* cubic ZnCdIn4O8 in F-43m, #216: DFT (PBEsol) (remark: doubtful) hole effective mass (harmonic mean over directions) 2.761 mₑ
* LaYTa2O8 in C2: DFT-LDA hole effective mass (harmonic mean over directions) 1.984 mₑ
* triclinic GeSiSO3 in P1, #1: r2SCAN meta-GGA (remark: doubtful) hole effective mass (harmonic mean over directions) 3.241 mₑ
* triclinic HfZrBr2Cl6 in P1, #1: DFT-LDA (remark: doubtful) hole effective mass (harmonic mean over directions) 1.946 mₑ
* rhombohedral TlBiSeTe in R3m, #160: r2SCAN meta-GGA hole effective mass (harmonic mean over directions) 0.123 mₑ
* rhombohedral MgZnHf2O6 in R3, #146: DFT (PBEsol) hole effective mass (harmonic mean over directions) 1.585 mₑ, mixing energy relative to ZnHfO3 and MgHfO3 in the R3c structure 1.102 meV per atom
* monoclinic Bi2Sb2Se3S3 in Pm, #6: PBE+D3(BJ) (remark: doubtful: the gap is so narrow that the bands may be inverted) hole effective mass (harmonic mean over directions) 0.416 mₑ
* monoclinic In3Ga3S2Se4 in Cm, #8: PBE+D3(BJ) hole effective mass (harmonic mean over directions) 0.194 mₑ
* monoclinic Ge2SnN4 in Pm, #6: DFT (PBEsol) (remark: doubtful) hole effective mass (harmonic mean over directions) 3.179 mₑ
* monoclinic Ge4SSe3 in Pm, #6: rVV10 hole effective mass (harmonic mean over directions) 0.531 mₑ, shear modulus (VRH average) 16.01 GPa, modulus of elasticity (Hill average) 40.62 GPa, ν_VRH 0.269
* Cd8Zn4Se5S3Te4 in P1: PBE+D3 hole effective mass (harmonic mean over directions) 0.239 mₑ
* BaPbHf2O6 in I4mm: DFT (PBEsol) (remark: doubtful) hole effective mass (harmonic mean over directions) 1.101 mₑ
* orthorhombic MgTaVO6 in Amm2, #38: DFT (PBE) (remark: doubtful: the cell isn't fully relaxed) hole effective mass (harmonic mean over directions) 3.695 mₑ, mixing energy relative to MgV2O6 and MgTa2O6 in the Amm2 structure 10.31 meV per atom
* GeTiO3 in R-3, sheet, 2 layers: DFT-LDA hole effective mass (harmonic mean over directions) 0.610 mₑ
* Al10Sb5PAs4 in P1: DFT (PBEsol) hole effective mass (harmonic mean over directions) 0.345 mₑ, mixing energy relative to Al5P3As2 and Al5Sb3As2 in the Imm2 structure 10.40 meV per atom
* monoclinic InAl3As3Sb in Cm, #8: DFT-LDA hole effective mass (harmonic mean over directions) 0.158 mₑ
* trigonal CuI in P3m1, #156, two-dimensional crystal, 4 layers: PBE+D3(BJ) hole effective mass (harmonic mean over directions) 0.495 mₑ
* triclinic YIn2Ga9N12 in P1, #1: r2SCAN meta-GGA (remark: doubtful) hole effective mass (harmonic mean over directions) 0.617 mₑ
* orthorhombic Sb2Se3 in Pnma, #62, two-dimensional crystal, 2 layers: rev-vdW-DF2 hole effective mass (harmonic mean over directions) 0.727 mₑ
* rhombohedral ZnCdSn2O6 in R3, #146: DFT (PBE) hole effective mass (harmonic mean over directions) 2.736 mₑ
* monoclinic SnGeSi6O16 in C2, #5: DFT (PBEsol) (remark: doubtful) hole effective mass (harmonic mean over directions) 3.284 mₑ
* triclinic MgHgSi2S5O in P1, #1: WC hole effective mass (harmonic mean over directions) 0.701 mₑ, mixing energy relative to MgHgSi2O6 and MgHgSi2S6 in the R3 structure 93.43 meV per atom
* monoclinic WMoS3Se in Cm, #8, two-dimensional crystal, 2 layers: vdW-DF-cx hole effective mass (harmonic mean over directions) 1.020 mₑ
* cubic K2TaNbO6 in Fm-3m, #225: DFT (PBE) (remark: doubtful) hole effective mass (harmonic mean over directions) 1.536 mₑ
* tetragonal HfZrGe2O8 in I-4, #82: r2SCAN meta-GGA (remark: doubtful) hole effective mass (harmonic mean over directions) 1.481 mₑ
* tetragonal KLaHf2O6 in I-42m, #121: DFT (PBE) hole effective mass (harmonic mean over directions) 1.276 mₑ
* Pb8Se5S3, two-dimensional crystal: optB88-vdW hole effective mass (harmonic mean over directions) 0.167 mₑ
* Janus SnSSe in P3m1, sheet, 5 layers: r2SCAN+rVV10 hole effective mass (harmonic mean over directions) 0.421 mₑ
* monoclinic In2Ga2AlAs4P in Cm, #8: PBEsol+D3(BJ) hole effective mass (harmonic mean over directions) 0.089 mₑ
* PbSnS2 in P21/m, sheet, 1 layer: rev-vdW-DF2 hole effective mass (harmonic mean over directions) 0.247 mₑ
* monoclinic HgZnSe2O8 in Pm, #6: PW91 (remark: doubtful) hole effective mass (harmonic mean over directions) 2.850 mₑ
* rhombohedral Na4O12I3Br in R3, #146: r2SCAN meta-GGA (remark: doubtful) hole effective mass (harmonic mean over directions) 2.662 mₑ